Simulation summary

At the DFT-PBEsol level, the band of the C-C stretch of CH3 bonded to C (mixed with the rock of CH3 bonded to C; one mode per cell) at the reacting site before the step O-Ru(EtCp)* + N2H4 → O-Ru(NHNH2)* + EtCpH (earlier: Ru(EtCp)(dmpd) binds at O-H and loses dmpd as Hdmpd; dmpd = 2,4-dimethylpentadienyl) on α-cristobalite SiO$_{2}$(101) with a single-silanol density of 4.9 nm⁻² (1.6 nm² cell) (remark: not checked against measurements; another conformer than in r2SCAN+rVV10; rough, from few k-points) shows an infrared intensity (per cell, summed over both in-plane directions) of 3.1 km/mol.